Computed values

## Sr2YMn2GaO7 (space group #46)
r2SCAN+U results
number of 4p electrons per gallium atom in filled states: 0.8
normalized first moment of the occupied Ga 4p projected density of states about the VBM: -5.53 eV
number of 2p electrons per oxygen atom in filled states: 5.2
normalized first moment of the occupied O 2p projected density of states about the VBM: -4.04 eV

## Ga2TeS2 (space group #109)
r2SCAN+rVV10 shifted to the HSE06 gap results
long-wavelength refractive index: 2.49
high-frequency dielectric constant: 6.22
refractive index at 589 nm: 2.66
long-wavelength Δn: 0.024
Δn at 589 nm: 0.018
νd: 12

## K2PaNpTe4 (space group #10)
r2SCAN+rVV10 results
calculated VBM–CBM gap: 0.0 eV

## CaNiAl6 (space group P4/mmm)
r2SCAN results
electric field gradient Vzz at Ca: 1.87 ×10²¹ V/m²
quadrupole asymmetry parameter for calcium: 0.00
Ca quadrupolar coupling magnitude: 1.85 MHz
highest zero-field quadrupole resonance frequency of the Ca nuclei: 0.396 MHz
electric field gradient Vzz at Ni: -0.32 ×10²¹ V/m²
quadrupole asymmetry parameter for nickel: 0.00

## Zr2CuAl3 (space group #194)
r2SCAN results
number of 4d electrons per zirconium atom in filled states: 3.2
normalized first moment of the occupied Zr 4d projected density of states about EF: -1.67 eV
number of 3d electrons per copper atom in filled states: 9.7
normalized first moment of the occupied Cu 3d projected density of states about EF: -3.52 eV
number of 3p electrons per aluminum atom in filled states: 2.4
normalized first moment of the occupied Al 3p projected density of states about EF: -3.25 eV

## Fr2TlZrOF5 (space group #107)
r2SCAN results
number of 2p electrons per oxygen atom in filled states: 4.9
normalized first moment of the occupied O 2p projected density of states about the VBM: -1.00 eV
number of 2p electrons per fluorine atom in filled states: 5.6
normalized first moment of the occupied F 2p projected density of states about the VBM: -3.60 eV

## YbNiO3 (space group #14)
r2SCAN+U results
effective density of states in the valence band at 300 K: 5e+19 per cm³
separation of the two highest valence bands in the VBM spin channel: 0.00 eV
E_VBM − E_VBM(opposite spin): 0.70 eV

## Mn2Ga2Si (space group #164)
r2SCAN results
Im ε_inter at ħω = 3 eV: 12
Im ε_inter at ħω = 5 eV: 12